Calculated properties

1. CH3CH(CH3)NCHCHNC(CH2)CH3* fragmentation step giving CH3CH(CH3)NCHCHN* + CH3CCH2* on a NiSi(111) slab with an Ni/Si mixed termination: harmonic transition-state theory on optB88-vdW//rev-vdW-DF2 (remark: the same calculation in rev-vdW-DF2 missed its lab check on barriers) log10 of the forward rate constant in s⁻¹ (200 °C) 0.6, log10 of the forward rate constant in s⁻¹ (300 °C) 3.0, log10 of the forward rate constant in s⁻¹ (400 °C) 4.6, log10 of the backward rate constant in s⁻¹ (300 °C, per site at unit coverages) -1.3, log10 of the reaction probability per collision from the gas (300 °C) 0.0
2. elementary step cyclo[CH2CH2CH2CH2CHCH]* → cyclo[CH2CH2CH2CHCHCH]* + H* on the N/Ti-terminated TiN(100) surface: harmonic transition-state theory on rev-vdW-DF2 (remark: this method missed its lab check on barriers) log10 of the forward rate constant in s⁻¹ (200 °C) 0.5, log10 of the forward rate constant in s⁻¹ (300 °C) 2.5, log10 of the forward rate constant in s⁻¹ (400 °C) 3.9, log10 of the backward rate constant in s⁻¹ (300 °C, per site at unit coverages) 7.0, log10 of the reaction probability per collision from the gas (300 °C) -8.4